| crystal | symmetry | functional | remark | result |
|---|---|---|---|---|
| CuGa3Bi2Se2 | P-4m2 | r2SCAN | - | lowest Γ-point phonon frequency excluding acoustic modes (imaginary reported as negative) 29.94 cm⁻¹ |
| SrCuCl4 | No. 140 | HSE06 | not the ground state | single-crystal elastic constant C44 7.84 GPa; largest single-site spin moment (m_max) 0.651 μB; ν (Hill average) 0.341; longitudinal wave speed c_L in a polycrystal 4.055 km/s; polycrystalline transverse sound velocity 1.991 km/s; θ_D^el 226.6 K |